Simulation summary

## monoclinic zirconium oxide in P2_1/c, Fe_Zr center, total magnetic moment 6 μB for q = +2 and 5 μB for q = +1
DD-r2SCAN results
remark: such values missed their lab check
effective phonon frequency ħΩ for charge state +2 in the +2/+1 configuration coordinate diagram: 35 meV
E_rel (q = +1, from the q = +2 geometry): 1.28 eV
Huang–Rhys factor on the q = +1 potential energy surface, starting from the q = +2 structure: 29
effective phonon frequency ħΩ for charge state +1 in the +2/+1 configuration coordinate diagram: 39 meV
emission linewidth at 0 K for electron capture by the +2 charge state: 0.57 eV

## diamond cubic Si in Fd-3m, Al on Si's site next to B on Si's site, net spin 0 μB at charge 0 and 1 μB at charge -1
HISS results
remark: such values missed their lab check
effective phonon frequency ħΩ for charge state 0 in the 0/-1 configuration coordinate diagram: 19 meV
E_rel (q = -1, from the q = 0 geometry): 0.49 eV
Huang–Rhys factor on the q = -1 potential energy surface, starting from the q = 0 structure: 15
effective phonon frequency ħΩ for charge state -1 in the 0/-1 configuration coordinate diagram: 32 meV
emission linewidth at 0 K for electron capture by the 0 charge state: 0.23 eV

## monoclinic hafnium dioxide, V_O-Sc_Hf, 3-coordinate O site, mean O–Hf bond length 2.08 Å, spin-only moments 1 μB (charge +2) and 0 μB (charge +1)
DD-r2SCAN results
remark: such values missed their lab check
effective phonon frequency ħΩ for charge state +2 in the +2/+1 configuration coordinate diagram: 29 meV
E_rel (q = +1, from the q = +2 geometry): 1.54 eV
Huang–Rhys factor on the q = +1 potential energy surface, starting from the q = +2 structure: 42
effective phonon frequency ħΩ for charge state +1 in the +2/+1 configuration coordinate diagram: 32 meV
emission linewidth at 0 K for electron capture by the +2 charge state: 0.59 eV